Simulation summary

2×1-reconstructed silicon (100) surface with each dimer capped by one OH and one H, every OH at the same end along the row, reaction O-H* + SiH2Cl2 → O-SiH2Cl* + HCl (first ligand exchange), 1.18 nm² cell by transition-state theory on rev-vdW-DF2//r²SCAN+rVV10 (remark: r2SCAN+rVV10 missed its lab check on barriers) → common logarithm of the rate coefficient in s⁻¹ for reaction from the adsorbed state at T = 300 °C 8.0, common logarithm of the rate coefficient in s⁻¹ for reaction from the adsorbed state at T = 400 °C 8.5
otherwise bare Si(001)-2×1 surface with a full top layer of Ge atoms, reaction Si (second layer) + Ge (top layer) → Si (top layer) + Ge (second layer) (direct exchange between the top two layers; the two bonded atoms swap places directly, with no adatom or vacancy to help), 2.36 nm² cell by transition-state theory on r²SCAN+rVV10 (remark: not checked against measurements) → log10 of the rate coefficient for crossing the barrier, in s⁻¹, at 400 °C 0.2, log10 of the rate coefficient for crossing the barrier, in s⁻¹, at 600 °C 3.3, log10 of the rate coefficient for crossing the barrier, in s⁻¹, at 800 °C 5.3, log10 of the rate coefficient for crossing the barrier, in s⁻¹, at 1000 °C 6.6
α-cristobalite SiO2(101) at a hydroxyl coverage of 4.9 nm⁻² (one OH per silanol Si), reaction O-H* + AlHMe2 → O-AlMe2* + H2 (first ligand exchange), 1.63 nm² cell by transition-state theory on r²SCAN+rVV10 (remark: this method missed its lab check on barriers) → common logarithm of the rate coefficient in s⁻¹ for reaction from the adsorbed state at T = 100 °C 5.8, common logarithm of the rate coefficient in s⁻¹ for reaction from the adsorbed state at T = 200 °C 7.2, common logarithm of the rate coefficient in s⁻¹ for reaction from the adsorbed state at T = 300 °C 8.2, common logarithm of the rate coefficient in s⁻¹ for reaction from the adsorbed state at T = 400 °C 8.9